decomposition of surface-bound CH<sub>3</sub>CH<sub>2</sub>CH<sub>2</sub> to surface-bound CH<sub>3</sub>CH<sub>2</sub>CH and hydrogen adatom on Pt(111) by RPBE//rev-vdW-DF2 (remark: not checked against measurements) -> reaction energy with each species adsorbed separately 0.08 eV
(010) surface of fluorinated β-Ga<sub>2</sub>O<sub>3</sub>, 11.6 F atoms/nm², ligand transfer F* + AlCl(CH3)2 → CH3* + AlFCl(CH3), which hands CH3 to a top Ga atom (originally bonded to 3 F and 2 O; already with 1 CH3 in place of as many F), 1.37 nm² cell by r2SCAN+rVV10 (remark: not checked against measurements; the ligand ends on another atom; the surface is metastable, as it has a lower form) -> reaction energy from the separated reactants to the separated products -1.25 eV
Al<sub>2</sub>Cu in No. 140, Ir substituting for Al, rich limits set by the pure elements or spontaneous vacancies, ignoring other compounds by RPBE on r2SCAN geometries (remark: not checked against measurements) -> Ir impurity formation energy in the Cu-rich limit, referenced to bulk Ir -0.43 eV, Ir impurity formation energy in the Al-rich limit, referenced to bulk Ir -0.20 eV
AlN(0001) surface with hydrogen adatoms, reaction Mg(C5H5)2(g) + H* → MgC5H5* + C5H6(g) (exchange with a surface group; the molecule's C atom bonds to the surface group's H atom, and the rest of the molecule stays on the surface) at a surface Al atom, H on three top atoms in four, 1.00 nm² cell by r2SCAN+rVV10 (remark: not checked against measurements; other bonds change too) -> overall energy barrier including desorption (largest rise from any state to a later one) 3.57 eV
amorphous In-Ga-Zn-O (In:Ga:Zn = 1:1:4), Ga atom (neighbours O at 1.85, 1.87 and 1.89 Å; H at 1.56 Å; nearest metal In at 2.83 Å; 1.56 Å from the defect) at an O vacancy holding one H (charge -1; as H on metal; the missing O was bonded to 1 Ga and 3 Zn; nearest metals Ga at 1.7 Å, Zn at 2.0 Å, Zn at 2.5 Å, Zn at 2.6 Å and Zn at 3.3 Å) by r2SCAN (remark: not checked against measurements; a learned potential made the glass; it may ionize in a larger cell; metals trap two of the electrons, and in HSE06 such forms are almost never as stable as charge +1; includes a lasting rearrangement of the glass; without the cell's charged background, about 0.2 eV higher per unit of positive charge; with the core hole its sign may differ) -> Ga 1s binding energy shift without final-state effects, relative to the Ga average in the defect-free film 0.46 eV, initial-state contribution to the Ga 1s binding energy shift, referenced to the same atom with no defect present 0.19 eV
N on O's site in amorphous In-Ga-Zn oxide (In:Ga:Zn = 4:2:3), at an O site originally bonded to Ga at 1.83 Å, Zn at 2.03 Å, In at 2.18 Å by HISS (remark: a learned potential made the glass; not checked against measurements, and a related check on crystals missed; a single hole may be bound too weakly; one site in one model) -> effective two-electron correlation energy (U_eff) 0.78 eV
α-cristobalite SiO<sub>2</sub>(101) slab bearing 4.9 single silanols (≡Si-OH) per square nanometer of surface, band of the Si-O stretch of OH bonded to Si (mixed with the motion of the slab's own bonds; one mode per cell) at the reacting site after the step O-H* + InMe3 → O-InMe2* + CH4, 1.6 nm² cell by rev-vdW-DF2 (remark: the product may have lower forms) -> average bond length for the stretching mode 1.642 Å
gas-phase dissociative ionization e⁻ + WO2(OMe) → WO2 + OCH3⁺ (rearranged) + 2 e⁻ by PBE0-D3(BJ)//ωB97X-D3(BJ) (remark: not checked against measurements) -> thermochemical reaction threshold ΔE(0 K) 12.17 eV